Simulation summary

An O vacancy (charge +1; the missing O was bonded to 2 In and 1 Zn; nearest metals In at 2.1 Å, Zn at 2.5 Å, In at 2.5 Å, Ga at 3.1 Å and Ga at 3.6 Å) in low-density amorphous InGaZnO4 (4.75 g/cm³) was studied in HSE06 on r2SCAN geometries (remark: not checked against measurements; a learned potential made the glass; this form is never the stable one in HSE06), where its standard deviation of the full EPR spectrum due to In, Ga and H hyperfine splittings equals 556.1 mT, its standard deviation of the full EPR spectrum due to In, Ga and H hyperfine splittings excluding the largest-contributing nucleus equals 25.4 mT and its fractional spin participation ratio in a supercell of approximately 170 atoms equals 0.022.